Calculated properties

Q: What does LAK on r²SCAN geometries give for a Zn atom (bonded to 4 O; 2.38 Å from the defect) at interstitial H (charge -1; as a hydroxyl; nearest metals Zn at 2.4 Å, Zn at 2.4 Å, Zn at 2.4 Å, Zn at 2.9 Å and Zn at 3.0 Å) in amorphous-phase InGaZnO4 (remark: such values missed their lab check; a learned potential made the glass; metals trap two of the electrons, and in HSE06 such forms are almost never as stable as charge +1; includes a lasting rearrangement of the glass)?
A: The ⁶⁷Zn NQCC (C_Q) is -26.1 MHz.